Simulation summary

tetragonal C1 N3 Zr4 (110) [#123], 4.6 Å film; MVS; average DOS within approximately ±0.2 eV of the Fermi level 0.438 states/eV per atom
triclinic As2 Ga7 In1 Sb6 [#1], neutral vacant As site (next to 2 Ga and 2 In), 32-atom cell, from the pure elements; PBEsol; formation energy 2.21 eV
lithium hexachlorohafnate, 2D form; r2SCAN; ionization potential 8.53 eV
hexagonal Cu3 Ga1 Mg2 [#194], Hg substituting for Ga, 1 in 6; r2SCAN; a-axis length 5.056 Å; c 7.979 Å; average distance from the dopant site to its 6 nearest neighbors 2.606 Å; per-atom volume change ΔV/V_0 1.482 %
trigonal Al1 In2 P1 Sb2 [#156], neutral In-on-Al antisite defect (next to 4 Sb), 48-atom cell, from the pure elements; r²SCAN+D3(BJ)-ATM; formation energy 0.14 eV
hcp gold (11-20), 5.7 Å film; HSE06; workfunction 4.91 eV; vs experiment: Au (fcc (A1), Fm-3m): work function = 4.9 eV
CsCl-type CoFe, neutral Fe-on-Co antisite defect, 32-atom cell, Fe-rich; PBEsol; formation energy -0.10 eV
monoclinic Pt1 Se4 Ti1 [#12], 2D form, 2 layers; r²SCAN+rVV10+SOC; ionization potential 5.47 eV
monoclinic Cd1 S6 Te2 Zn7 [#8], Bi substituting for Te (next to 1 Cd and 3 Zn), 1 in 4; r2SCAN; a-axis length 13.81 Å; length of lattice vector b 7.880 Å; c 6.592 Å; average distance from the dopant site to its 4 nearest neighbors 2.651 Å; per-atom volume change ΔV/V_0 0.256 %
cubic cadmium(II) selenide [#225], Ru substituting for Cd, 3.7% Ru; r2SCAN (remark: doubtful); net spin magnetic moment per cell 0.473 μ_B; maximum local spin moment 0.344 μ_B
monoclinic Ir1 Pd1 Si2 (010) [#11], 7.0 Å film; LDA (remark: doubtful: it includes the strain energy of another functional's geometry); surface energy γ 2.15 J/m2
tetragonal C2 N2 Nb3 Ti1 [#139]; r2SCAN; average DOS within approximately ±0.4 eV of the Fermi level 0.406 states/eV per atom
hexagonal Rh1 Sb2 Sr6 (10-10) [#189], 22.5 Å film; PBEsol; workfunction 2.53 eV
monoclinic Ag1 F6 Fe1 K1 [#5]; PBEsol; maximum local spin moment 3.512 μ_B
trigonal Cd7 Hg1 S6 Se2 [#156], Bi substituting for Se (next to 4 Cd), 1 in 6; HSE06 (remark: doubtful: a missing or small moment may come from starting with too little spin, or none); calculated maximum gap around the Fermi energy 0.376 eV; calculated HOMO-LUMO energy gap ΔE_HL 0.000 eV; net spin magnetic moment per cell 0.000 μ_B; maximum local spin moment 0.000 μ_B
tetragonal Ce1 Ge2 Ir2 (100) [#129], 6.3 Å film; PBEsol (remark: doubtful: the cell's symmetry or starting geometry may have kept it from a lower structure); average DOS within approximately ±0.2 eV of the Fermi level 1.752 states/eV per atom; spin polarization ratio near the Fermi energy 53.36 %; maximum local spin moment 0.735 μ_B